{"compound": "stannite CZGS", "space_group": "No. 121", "system": "Bi substitutional on Zn (BiZn), site fraction 1/4", "method": "r²SCAN+SOC", "remark": "doubtful: it includes the strain energy of another functional's geometry", "substitution energy [eV]": 3.48}
{"compound": "Al3Fe3Mn2(010) surface", "space_group": "No. 71", "system": "slab thickness = 3.9 Å", "method": "PBEsol+DMFT", "largest persistent d-electron local moment in the paramagnet [Bohr magnetons]": 1.865, "instantaneous d-shell moment (maximum over sites) [Bohr magnetons]": 2.320}
{"compound": "Li2RbSbBr6(10-10) surface", "space_group": "No. 148", "system": "slab thickness = 7.9 Å", "method": "DFT-r2SCAN", "calculated minimum direct energy gap [eV]": 1.996}
{"compound": "Zr3Nb2Ge3", "space_group": "P63/mcm", "system": "Ga substituting for Ge, 1 in 12", "method": "DFT-PBEsol", "substitution energy [eV]": 0.48}
{"compound": "B1 cadmium(II) oxide", "system": "Ge substitutional on Cd (GeCd), site fraction 1/16", "method": "DFT-r2SCAN", "unit cell dimension a [Å]": 4.705, "⟨d⟩ from the doped site to its 6 NNs [Å]": 1.961, "ΔV_atom/V_atom [%]": -0.046}
{"compound": "Al2Zn3Ag3(010) surface", "space_group": "No. 12", "system": "slab thickness = 11.4 Å", "method": "DFT-PBEsol", "work function [eV]": 4.52}
{"compound": "WIr", "system": "(110) film, about 8 Å thick ({100} on the underlying cubic axes), with Co for the outermost Ir", "method": "HSE12", "density of states N(E) averaged over approximately E_F ± 0.2 eV [states/eV per atom]": 0.386, "degree of spin polarisation around E_F [%]": -13.68, "maximum atom-resolved spin moment [Bohr magnetons]": 1.919}
{"compound": "Mo2Ta2S5Se3", "space_group": "No. 156", "system": "Sb substitutional on Ta (SbTa) (next to 3 S and 3 Se), site fraction 1/6", "method": "DFT (LDA)", "density of states N(E) averaged over approximately E_F ± 0.4 eV [states/eV per atom]": 0.334}
{"compound": "Fe8Ir", "space_group": "I4/mmm", "method": "DFT-PBEsol", "net magnetization [Bohr magnetons per atom]": 2.13}
{"compound": "Pt2Ti3Si3", "space_group": "No. 63", "system": "Nb substitutional on Ti (NbTi) (15-fold site), site fraction 1/18", "method": "MACE-MPA-0 (machine-learned potential)", "substitution energy [eV]": 0.49}
{"compound": "Hf3Zr2CN4", "space_group": "I4/mmm", "system": "(110) surface, 6.8 Å film", "method": "DFT-HSE06", "calculated band gap [eV]": 0.00}
{"compound": "AlIn4GaP4As2", "space_group": "Cm", "method": "DFT-HSE06", "average volume per atom [Å3/atom]": 24.7}